Calculated properties

## SrGaAlSe4 in P4/nbm, (100) surface, 3.8 Å film
DFT-HSE06 results
ionization potential (IP): 6.4 eV

## InNi$_6$Sb in P$\bar{6}$m2, neutral H in an interstitial position (H$_\text{i}$), 24-atom host supercell, chemical potentials taken from the elemental phases
DFT-r2SCAN results
defect formation enthalpy ΔH$_f$: -0.2 eV